DFT results

| Compound | Space group | System | Functional | Remark | Result |
|---|---|---|---|---|---|
| SrCoRuGe2 | I-4m2 | - | TM | doubtful: it includes the strain energy of another functional's geometry | energy of formation -0.5 eV per atom |
| CdI2 | - | neutral Cd vacancy in a sheet, 36-atom cell, I-rich | HSE06 hybrid DFT | doubtful: it includes the strain energy of another functional's geometry | defect formation energy 2.1 eV |
| rhombohedral Zn₆MgSe₇ | R3m, rhombohedral | neutral V_{Se} (site 2 of 7), 42-atom simulation cell | B1WC | - | theoretical widest gap near the Fermi level 2.225 eV; theoretical gap between filled and empty levels 2.225 eV |
| trigonal InAuY | P31m, trigonal | neutral V_{Au} (next to 6 In and 3 Y), relative to the pure elements, supercell of 27 atoms | DFT-LDA | doubtful: it includes the strain energy of another functional's geometry | defect formation energy 1.9 eV |
| tetragonal AuZr | P4/mmm, tetragonal | Ag_{Au}, 1 out of 16 | HISS | - | density of states within about 0.4 eV of the Fermi level 0.829 states/eV per atom |
| tetragonal RuHfSc₄ | P4/mmm, tetragonal | Y_{Sc} (13-fold site), 1 out of 16 | GAM | doubtful: it includes the strain energy of another functional's geometry | substitution energy 0.5 eV |
| orthorhombic Al₂Th₂C₃ | Pnnm, orthorhombic | La_{Th}, 1 out of 8 | AM05 | doubtful: it includes the strain energy of another functional's geometry | substitution energy 1.0 eV |
| Fe6Co5Ni | - | (10-10) film, about 10 Å thick ({211} on the underlying cubic axes) | DFT (PBEsol) | - | lattice constant a 3.960 Å; lattice constant b 9.715 Å; mean distance to the nearest neighbour 2.344 Å; height between the outermost atoms 8.993 Å |
| RbAlSe2 | C2/c | - | PBEsol+D3 | - | theoretical band gap 2.6 eV |
| (100) rutile GeO₂ surface | - | film 6.6 angstroms in thickness | r2SCAN meta-GGA | - | mean distance to the nearest neighbour 1.841 Å; distance between the film's outermost nuclei 6.338 Å; shortest distance between two atoms 1.815 Å |
| Al2BP3 | Cm | neutral Al vacancy (site 2 of 4), 72-atom cell, from the pure elements | DFT (PBEsol) | doubtful | defect formation energy 3.5 eV |
| cubic ZrScBa₂O₆ | Fm-3m, cubic | neutral Zrᵢ, 30-atom simulation cell | HSE06 hybrid DFT | - | density of states within about 0.4 eV of the Fermi level 0.081 states/eV per atom |
| L12 Fe₃Ge | - | Na_{Fe}, 1 out of 24 | r2SCAN meta-GGA | - | lattice constant a 3.695 Å; mean distance from the doped site to its 12 nearest neighbours 2.687 Å; change in volume per atom 2.349 % |
| tetragonal Pd₃ScCa₂As₄ | P-4m2, tetragonal | neutral V_{As} (site 2 of 3), 40-atom simulation cell | HSE06 hybrid DFT | - | density of states within about 0.4 eV of the Fermi level 0.284 states/eV per atom |
| (11-20) rhombohedral PdIr₂Cr surface | R-3m, rhombohedral | film 6.7 angstroms in thickness | HSE06 hybrid DFT | doubtful: it includes the strain energy of another functional's geometry | surface energy 2.6 J/m² |
| orthorhombic Ga₄Cu₃InO₈ | Pmm2, orthorhombic | neutral V_{Ga} (site 1 of 2), 32-atom simulation cell | r2SCAN meta-GGA | - | mean outward shift of the defect site's first shell of neighbours 0.138 Å; largest shift of a host atom 3.255 Å |
| monoclinic ordered In₀.₅Al₀.₅P₀.₃₇₅As₀.₆₂₅ | Cm, monoclinic | Mg_{In} (site 2 of 4), 1 out of 8 | HSE06 hybrid DFT | doubtful: it includes the strain energy of another functional's geometry | substitution energy 0.4 eV |
| B-type Sc₂O₃ | - | Pb_{Sc} (site 3 of 3), 1 out of 12 | r2SCAN+rVV10 | - | substitution energy 8.6 eV |
| (100) tetragonal ordered CdSe₀.₈Te₀.₂ surface | I-4, tetragonal | film 19.5 angstroms in thickness | GAM | - | ionization potential 5.3 eV |
| tetragonal ordered Mg₀.₅Cd₀.₂₅Zn₀.₂₅O | P4/mmm, tetragonal | neutral V_{Mg} (site 2 of 2), 32-atom simulation cell | r2SCAN+rVV10 | doubtful: the moment doesn't fit the electron count, so bands are partly filled on this k-mesh | net spin moment of the cell 1.498 μB; largest spin moment on one atom 0.147 μB |
| trigonal ordered Ga₀.₇₅Al₀.₂₅P₀.₂₅Sb₀.₇₅ | P3m1, trigonal | - | DFT-LDA | - | density of states within about 0.2 eV of the Fermi level 0.027 states/eV per atom |
| TiVN | P21/c | - | DFT (PBEsol) | - | energy of formation -1.3 eV per atom |
| CdAlCl4 | P-1 | sheet, 2 layers | mBEEF | - | electron affinity 3.5 eV |
| cubic ZnAuPdMg | F-43m, cubic | - | r2SCAN+SOC | - | volume 15 Å³ per atom |
| Cs2BaCd2S4 | C2/m | - | PET-OMAD-S (machine-learned potential) | - | volume 31 Å³ per atom |
| V2MoGe6 | C222 | neutral V vacancy, 36-atom cell | HSE06 hybrid DFT | - | density of states within about 0.4 eV of the Fermi level 0.313 states/eV per atom |
| rhombohedral CoTlB₂O₆ | R-3, rhombohedral | Mn_{Co}, 1 out of 4 | r2SCAN+rVV10 | doubtful: the cells may be in different spin or electronic states, so their differences needn't come from the stated change | net spin moment of the cell 14 μB; largest spin moment on one atom 2.975 μB |
| monoclinic Pd₃Te₄ | C2/m, monoclinic | - | HSE06 hybrid DFT | - | volume 23 Å³ per atom |
| (110) monoclinic Ga₃Pt₂Mg₄ surface | C2/m, monoclinic | film 8.1 angstroms in thickness | WC | - | density of states within about 0.2 eV of the Fermi level 0.484 states/eV per atom |
| SrRh2Zn2 | I4/mmm | neutral Rh vacancy (4-fold site), 30-atom cell, from the pure elements | HSE06 hybrid DFT | doubtful: it includes the strain energy of another functional's geometry | defect formation energy 0.6 eV |
| monoclinic MoTiSe₄ | Cm, monoclinic | 2D sheet, layer count 4 | DFT-LDA | - | work function 5.9 eV |
| monoclinic Ga₂InZnSr | C2, monoclinic | - | r2SCAN meta-GGA | - | theoretical band gap 0.0 eV |